Simulation summary

Q: What does r²SCAN-D4//ωB97X-D3(BJ) give for an intermediate of the gas-phase ligand exchange Ti(N(CH3)2)4 + SiH2Cl2 → Ti(N(CH3)2)3Cl + SiH2ClN(CH3)2 (singlet, with both the old and the new bonds, off the path) (remark: not checked against measurements)?
A: The ΔH_298 with respect to the isolated reactants is -22.0 kJ/mol.

Task: estimate the ωB97M-V//ωB97X-D3(BJ) result for the reactant complex of the gas-phase protolysis WH2Cp2 + HI → WH2CpI + CpH (total electron spin 0) (remark: not checked against measurements).
Answer: ΔH_298 with respect to the isolated reactants -28.6 kJ/mol

Q: What does r²SCAN-D4//ωB97X-D3(BJ) give for the product complex of the gas-phase protolysis Rh(CH2CHCH2)3 + HN(CH3)2 → Rh(CH2CHCH2)2(N(CH3)2) + CH3CHCH2 (total electron spin 0) (remark: not checked against measurements)?
A: The ΔH_298 with respect to the isolated reactants is 35.5 kJ/mol.

Q: What does r²SCAN-D4//ωB97X-D3(BJ) give for the product complex of the gas-phase reaction HfCp2Cl2 + SiF(OH)(OSiH3)2 → Hf(OSiF(OSiH3)2)CpCl2 + CpH (singlet; second reactant: a molecular model of a silanol beside a fluoride; surface modeled: silica) (remark: not checked against measurements)?
A: The ΔH_298 with respect to the isolated reactants is -55.1 kJ/mol.

Task: estimate the PW6B95-D3(BJ)//ωB97X-D3(BJ) result for an intermediate complex in the gas-phase oxidative addition reaction of Ru(CH2CHCHCH2)(CO)2 with H2 yielding RuH2(CH2CHCHCH2)(CO)2 (2S+1 = 1, both reactant-side and product-side bonds present) (remark: not checked against measurements).
Answer: ΔH_298 with respect to the isolated reactants -62.0 kJ/mol

Q: What does r²SCAN-D4//ωB97X-D3(BJ) give for the product complex of the gas-phase ligand exchange Hf(N(CH3)2)4 + AlH3 → HfH(N(CH3)2)3 + AlH2(N(CH3)2) (total electron spin 0) (remark: not checked against measurements)?
A: The ΔH_298 with respect to the isolated reactants is -172.6 kJ/mol.

Q: What does ωB97M-V//ωB97X-D3(BJ) give for the product complex (PC) for the ligand exchange HfI4(g) + Si2H6(g) → HfHI3(g) + SiH3SiH2I(g) (total electron spin 0) (remark: not checked against measurements)?
A: The ΔH_298 with respect to the isolated reactants is 72.4 kJ/mol.

Q: What does r²SCAN-D4//ωB97X-D3(BJ) give for the product complex of the gas-phase ligand exchange Ir(acac)(cod) + AlH3 → IrH(cod) + AlH2(acac) (singlet; acac: acetylacetonate, cod: 1,5-cyclooctadiene) (remark: not checked against measurements)?
A: The ΔH_298 with respect to the isolated reactants is -300.3 kJ/mol.

Task: estimate the r²SCAN-D4//ωB97X-D3(BJ) result for the pre-reaction complex of the gas-phase oxidative addition IrCl3 + NH3 → IrH(NH2)Cl3 (triplet electronic state) (remark: not checked against measurements; strong spin-orbit coupling is left out).
Answer: ΔH_298 with respect to the isolated reactants -159.8 kJ/mol

Task: estimate the ωB97M-V//ωB97X-D3(BJ) result for the pre-reaction complex of the gas-phase oxidative addition RhCl(CO) + Si2H6 → Rh(SiH3)2Cl(CO) (triplet electronic state) (remark: not checked against measurements).
Answer: ΔH_298 with respect to the isolated reactants -60.5 kJ/mol

Task: estimate the r²SCAN-D4//ωB97X-D3(BJ) result for the reactant complex of the gas-phase ligand exchange Rh(acac)3 + BH3 → RhH(acac)2 + BH2OC(CH3)(CHC(CH3)(O)) (singlet; acac: acetylacetonate) (remark: not checked against measurements).
Answer: ΔH_298 with respect to the isolated reactants -65.4 kJ/mol

Q: What does PBE0-D3(BJ)//ωB97X-D3(BJ) give for the reactant complex of the gas-phase reaction CH3C(O)OH + Si(CH3)(OSiH3)3 → CH4 + Si(OSiH3)3(OC(O)(CH3)) (singlet; second reactant: a molecular model of a methyl; surface modeled: a low-k organosilicate) (remark: not checked against measurements)?
A: The ΔH_298 with respect to the isolated reactants is -31.9 kJ/mol.